a C dangling bond (backed by three C) near the interface of SiO2 on diamond(111), 0.9 Å into the diamond from interface 2; r2SCAN (remark: one site in one model; one charge is only metastable; the same calculation in HSE06 failed its lab check on Si and SiC); transition level above valence band of diamond (+1/0): -0.40 eV